{"compound": "AgBiS2 (silver bismuth sulfide)", "space_group": "No. 166", "system": "(11-20) face, 8.0 Å slab", "method": "HSE06@PBE", "E_vac − E_CBM [eV]": 3.70}
{"compound": "CuI", "space_group": "P3m1", "system": "sheet, 4 layers", "method": "PBE+D3(BJ)", "remark": "doubtful", "E_vac − E_CBM [eV]": 2.99, "measured": "CuI (F-43m): electron affinity 3 eV"}
{"compound": "orthorhombic lanthanum tantalate(010) surface", "system": "22.5 Å slab", "method": "PBE", "E_vac − E_CBM [eV]": 2.76}
{"compound": "BiSbSeTe2(010) surface", "space_group": "No. 8", "system": "8.5 Å slab", "method": "WC", "E_vac − E_CBM [eV]": 3.95}
{"compound": "ordered Mg0.25Zn0.75O(010) surface", "space_group": "No. 8", "system": "4.9 Å slab", "method": "PBEsol", "E_vac − E_CBM [eV]": 3.94}
{"compound": "ScCu2InO4(010) surface", "space_group": "No. 12", "system": "8.1 Å slab", "method": "MS2", "E_vac − E_CBM [eV]": 3.45}
{"compound": "Al2O3 (alumina)", "space_group": "No. 152", "system": "(0001) face, 8.3 Å slab", "method": "r²SCAN", "E_vac − E_CBM [eV]": 3.12, "measured": "Al2O3 (amorphous): electron affinity 3 eV"}
{"compound": "alpha-cristobalite SiO2", "space_group": "P41212", "system": "(001) surface, 8.8 Å film", "method": "PBEsol", "E_vac − E_CBM [eV]": 4.45, "measured": "SiO2 (amorphous): electron affinity 0.9 eV (298 K)"}
{"compound": "molybdomenite (lead selenite)", "system": "(001) face, 19.2 Å slab", "method": "PBE", "E_vac − E_CBM [eV]": 2.66}
{"compound": "ordered Sn0.25Si0.25Ge0.5(11-20) surface", "space_group": "No. 156", "system": "4.2 Å slab, dangling bonds saturated with H", "method": "PBE", "E_vac − E_CBM [eV]": 3.00}
{"compound": "InSbTe3", "system": "sheet", "method": "PBE+D3(BJ)", "E_vac − E_CBM [eV]": 5.02}
{"compound": "GeSe2", "space_group": "Fdd2", "system": "(010) surface, 22.1 Å film", "method": "HSE06", "E_vac − E_CBM [eV]": 4.44}